Within r²SCAN, Ni at the Σ7 (321)[-111] symmetric tilt grain boundary in bcc Mo (most stable site, one solute atom per 0.93 nm²) is found to have a closest Ni-Mo separation at the solute atom of 2.46 Å, a Bader charge of solute Ni of -0.65 e and a volume of the Voronoi polyhedron around the Ni solute of 14.5 Å^3.